the reaction Mo(CH2CHCH2)Cp(CO)* → MoCp(CO)* + CH2CHCH2* on Mo(321) / harmonic transition-state theory on r²SCAN+rVV10//rev-vdW-DF2 (remark: the same calculation in rev-vdW-DF2 missed its lab check on barriers) / base-10 logarithm of the forward reaction rate constant in s⁻¹ at 200 °C 7.9 / base-10 logarithm of the forward reaction rate constant in s⁻¹ at 300 °C 8.9 / base-10 logarithm of the forward reaction rate constant in s⁻¹ at 400 °C 9.6 / log10(k_rev/s⁻¹) at 300 °C, per site at unit coverages 3.4
CH3CH(CH3)O(ads) → CH3C(CH3)O(ads) + H(ads) on the Ru(0001) surface / harmonic transition-state theory on optB88-vdW//rev-vdW-DF2 (remark: the same calculation in rev-vdW-DF2 missed its lab check on barriers) / base-10 logarithm of the forward reaction rate constant in s⁻¹ at 200 °C 5.4 / base-10 logarithm of the forward reaction rate constant in s⁻¹ at 300 °C 6.8 / base-10 logarithm of the forward reaction rate constant in s⁻¹ at 400 °C 7.7 / log10(k_rev/s⁻¹) at 300 °C, per site at unit coverages 7.5